First-principles data

Crystal, Symmetry, System, Method, Remark, Result
CoPd6Zn, P4/mmm, "neutral Co vacancy, 32-atom cell", PBEsol, -, electronic DOS in a window of about ±0.4 eV centered on the Fermi energy 1.108 states/eV per atom; spin polarization ratio near the Fermi energy -25.57 %; net magnetic moment of the simulation cell (spin only) 9.112 μ_B; largest atomic spin magnetic moment 2.085 μ_B
KMnF4, "P21/c, no. 14", "(010) surface plane, slab thickness = 7.7 Å", HSE06, -, largest atomic spin magnetic moment 3.419 μ_B
Ag4Cu5, "P-1, no. 2", "(001) surface plane, slab thickness = 5.8 Å", PBEsol, doubtful, electronic DOS in a window of about ±0.2 eV centered on the Fermi energy 0.298 states/eV per atom
CoAgCu, "C2/m, no. 12", "(100) surface plane, slab thickness = 11.9 Å", PBEsol, -, E_vac − EF 4.3 eV